| compound | space group | theory | magnetic moment [μB/atom] |
|---|---|---|---|
| LuAgSb2 | P4/nmm | r²SCAN | 0.00 |
| Zn2AlO2N | Cmc21 | r²SCAN | 0.00 |